compound, system, theory, remark, IE_v [eV], adiabatic ionization energy (AIE) [eV], EA_vert [eV], adiabatic electron affinity (EA_a) [eV], anion VDE [eV]
gaseous InBr2, name: indium dibromide, r²SCAN-D4//ωB97X-D3(BJ), not checked against measurements, 8.76, 7.93, 2.59, 3.19, 3.50